DFT results

Compound & Space group & Case & Theory & Remark & Result \\
\hline
wurtzite AlN & P63mc & C on Al's site, charge +1, no free-carrier scattering, 1e20 defects/cm³ & r2SCAN + T-matrix and Boltzmann transport & this method missed its lab check on dopants that give free carriers; the defect's scattering is probably a little low & κ$_{L}$ (⊥ c, 300 K) 252 W m-1 K-1; κ$_{L}$ ∥ c at 300 K 230 W m-1 K-1 \\
CH$_{2}$NH$_{2}$* dissociation to CH$_{2}$NH* + H* on the CoAl(110) surface exposing both Al and Co & - & - & harmonic transition-state theory on r2SCAN+rVV10//rev-vdW-DF2 & the same calculation in rev-vdW-DF2 missed its lab check on barriers; the slab's lower magnetic state isn't used & decadic logarithm of the forward rate coefficient in s⁻¹ at 200 °C 5.7; decadic logarithm of the forward rate coefficient in s⁻¹ at 300 °C 7.0; decadic logarithm of the forward rate coefficient in s⁻¹ at 400 °C 7.9; log10 of the reverse rate coefficient in s⁻¹ per surface site at 300 °C, for unit coverages of the reacting species -3.0 \\